Calculated properties

crystal & space group & case & theory & result \\
\hline
RaSrTi₂O₆ & P4/mmm, no. 123 & - & r2SCANh, of the electrons alone, at long wavelengths & birefringence Δn 0.004; RI 2.344 \\
Bi₁₂OsO₂₀ & I23, no. 197 & - & DFT-HSE06 & calculated electronic band gap 1.42 eV \\
Na₃LaO₃ & Pm3̄m, no. 221 & temperature: 300, carriers: electrons, doping: 19 & DFT-r2SCAN & effective PO phonon energy ħω_PO 60 meV; longitudinal elastic constant supplied to AMSET 138 GPa \\
PdTe₅ & P2/m, no. 10 & - & DFT-r2SCAN & D_calc 6.97 g/cm^3; decomposition energy (negative if stable) 33 meV atom⁻¹; crystal binding energy relative to isolated atoms 2.71 eV/atom; total DOS at the Fermi energy 0.38 per eV per atom \\
HfNi₂Si₃ & I4/mmm, no. 139 & - & DFT-r2SCAN & E_f -0.66 eV/atom \\
brannerite-type MgV2O6 & C2/m & - & r2SCAN+U & G 40 GPa; Young's modulus E 98 GPa \\
black zinc diphosphide(210) surface & - & - & r2SCAN+rVV10 & specific surface energy 0.85 J/m2 \\
Na4Sr2TiAs4 & Cc & - & r2SCAN with the gap of HSE06, with independent particles & highest principal refractive index n_max (λ → ∞) 2.65; oscillator energy in the single-oscillator model of refractive index dispersion 3.8 eV \\